one Cr atom on suspended single-layer 1H-MoS2 with two vertically aligned S vacancies, one per face, as adsorbed
functional: r²SCAN+rVV10
Bader charge of Cr: 0.76 e
Hirshfeld moment of Cr: 4.18 μB
net spin moment: 4 μB
shortest Cr-Mo distance: 2.73 Å